Computed values

Crystal, Symmetry, System, Theory, Remark, Result
ScAu2Sn, Cmcm, -, DFT (r2SCAN), -, average QTAIM atomic volume of Sc 11.2 Å^3; average QTAIM atomic volume of Au 24.5 Å^3; average QTAIM atomic volume of Sn 21.4 Å^3
orthorhombic Gd1 O3 Y1, "Pnma, orthorhombic", 155Gd Mössbauer spectrum, DFT (r2SCAN), -, isomer shift δ at the Gd site referred to a source embedded in SmPd3 0.52 mm/s; eQV_zz(Gd) -10.14 mm/s; Vzz(Gd) -23.0 ×10²¹ V/m²; gadolinium electric field gradient (EFG) asymmetry parameter 0.81
rhombohedral Pu1 Te8 Tl4 Y3, "R-3m, rhombohedral", -, r²SCAN+rVV10, -, calculated Eg^SOC 0.42 eV
orthorhombic Al1 B14 Li1, "Imma, orthorhombic", -, r²SCAN shifted to the HSE06 gap, -, calculated absorption onset relative to the band gap 1.06 eV; direct-transition absorption onset at α = 10 × 10⁴ cm⁻¹ 3.80 eV; direct-transition absorption coefficient α(589 nm) 0.00 per μm; limiting efficiency of a 0.5-micrometre-thick solar cell based on the direct absorption spectrum 3.7 %
Au2Ga2Se3S, C2, -, DFT (r2SCAN), -, occupation n_5d per Au atom 9.6; VBM-referenced center of mass of the occupied Au 5d partial DOS -2.85 eV; occupation n_4s per Ga atom 1.1; VBM-referenced center of mass of the occupied Ga 4s partial DOS -7.05 eV; occupation n_4p per Ga atom 1.7; occupation n_4p per Se atom 4.5
Y2ScAuN, P4/mmm, -, DFT (r2SCAN), -, unscreened Drude ħω_p 2.69 eV; minimum unscreened ħω_p over polarizations 1.83 eV; lowest plasmon energy ħω_pl 12.58 eV; solar energy absorption of an opaque layer 55 %; daylight transmittance of a 10 nm film 31 %; width of the hyperbolic frequency range 0.00 eV
trigonal Br1 N1 Nd2 O1, "P3m1, trigonal", -, DFT (r2SCAN), -, electron effective mass m* 0.48 m0
Ba3Tm4O9, R32, -, hybrid DFT (HSE06), 4f levels left out, calculated Eg 4.79 eV
monoclinic Nb1 Ni1 Pd1 Te3, "P21/m, monoclinic", -, r²SCAN+rVV10, -, E_f -0.43 eV per atom
CaLa2CrO6, P-1, -, r²SCAN + SOC, -, anisotropy constant K 0.030 MJ/m³; E_MAE 0.024 meV per magnetic atom
trigonal calcium metatantalate (CaTa2O6), "P-31m, trigonal", -, r²SCAN shifted to the HSE06 gap, -, direct-transition absorption onset at α = 1 × 10⁴ cm⁻¹ 5.91 eV; calculated absorption onset relative to the band gap 0.05 eV; direct-transition absorption onset at α = 10 × 10⁴ cm⁻¹ 6.15 eV; direct-transition absorption coefficient α(589 nm) 0.00 per μm; limiting efficiency of a 0.5-micrometre-thick solar cell based on the direct absorption spectrum 0.0 %
Fe, Fd-3m, -, DFT (r2SCAN), -, E_f 0.13 eV per atom